Calculated properties

Formula; Space group; System; Theory; Remark; Result; measured
β-yttrium disilicate; C2/m, no. 12; -; r2SCAN+rVV10; -; bulk modulus 149 GPa; Y2Si2O7 (γ, P21/c): bulk modulus = 112 GPa (ceramic)
ZrNb2C2; Immm; -; DFT (r2SCAN); -; volume 14.2 Å³ per atom; -
zinc-blende CdS; F-43m; -; hybrid DFT (HSE06); -; calculated band gap 2.14 eV; band gap = 2.42 eV (sphalerite, 298 K)
ScGeSe3; R-3, no. 148; -; HSE06+D3; -; volume 23.5 Å³ per atom; -
BaSn3S4; Pm, no. 6; -; r2SCAN+rVV10; -; energy of formation -1.00 eV per atom; -
Ga3AlN4; Pmn2_1, no. 31; -; hybrid DFT (HSE06); -; calculated band gap 3.82 eV; Al0.25Ga0.75N (alloy): optical gap = 4.2 eV (film, nanostructure, 10 K, approximate absorption edge, waveguide layer in GaN quantum dot heterostructure, photoluminescence excitation)
Ca3BiP; Pm-3m; (100) surface; r2SCAN+rVV10; may be polar; surface energy 0.67 J/m²; -
spinel Y2MgSe4 (111) surface; -; -; DFT (r2SCAN); perhaps lowered by a distortion; surface energy 0.70 J/m²; -
FeAlTiO5; Cmc2_1, no. 36; double counting: following, bands: pbesol, kelvin: 600; PBEsol+DMFT at 600 K with no U on the anions; -; magnetic ions' share of the states at the poorer edge of the gap by DMFT, taken as 0 if there is no gap or a wide band sets it 1 %; -
InAsTe3; Cmc2_1, no. 36; -; rev-vdW-DF2; -; "density 6.29 g/cm³; energy above competing phases 13 meV/atom"; -
fluorite-type NbH2; Fm-3m; -; DFT (r2SCAN); -; "energy to give off H2 0.50 eV per molecule; mass that the first step gives off as H2 1.06 %"; -
YTa3O9; P2_1/m, no. 11; -; DFT (r2SCAN); -; "shear modulus 93 GPa; Young's modulus 231 GPa"; -